Calculated properties

Ca3Ga2P4 (space group C2/c) was studied in r²SCAN+rVV10, where its formation energy equals -1.05 eV/atom. UNi2Ge2 (space group I4/mmm) was studied in r2SCAN, where its formation energy equals -0.52 eV/atom. aluminum vanadium oxide (AlVO4) (space group P-1) was studied in HSE06, where its formation energy equals -2.72 eV/atom. Within r2SCAN, PdSiSe3 (space group C2/m) is found to have a formation energy of -0.48 eV/atom. barium vanadium nitride (BaVN2) (space group P4/nmm) was studied in r2SCAN, where its formation energy equals -1.16 eV/atom. NiSi35C36 (space group P3m1) was studied in r2SCAN, where its formation energy equals -0.23 eV/atom. cadmium beryllium telluride (Cd3BeTe4) (space group P-43m) was studied in r²SCAN+rVV10, where its formation energy equals -0.47 eV/atom. CuIn2AsTe2 (space group Cc) was studied in r2SCAN, where its formation energy equals -0.36 eV/atom. Ti3AlC (space group Pm-3m) was studied in r²SCAN+rVV10, where its formation energy equals -0.67 eV/atom. Within PBEsol, Heusler YbAu2In is found to have a formation energy of -0.65 eV/atom. Within r2SCAN, Zr4TiN5 (space group C2/m) is found to have a formation energy of -1.90 eV/atom. Within r2SCAN, Lu2AuHg intermetallic (space group Fm-3m) is found to have a formation energy of -0.70 eV/atom. Within r2SCAN, thorium tin nitride (Th3Sn2N2) (space group C2/m) is found to have a formation energy of -1.34 eV/atom. Within r2SCAN, Sr2Zn2As3 (space group C2/m) is found to have a formation energy of -0.96 eV/atom. Within r²SCAN+U, magnesium titanium oxide (MgTi5O10) (space group P21) is found to have a formation energy of -3.25 eV/atom. lanthanum platinum silicide (La2Pt3Si) (space group Pmm2) was studied in r²SCAN+rVV10, where its formation energy equals -1.17 eV/atom.